We ran r²SCAN on ScAgGa4 (Immm) and found that its volume is 17 Å³/atom.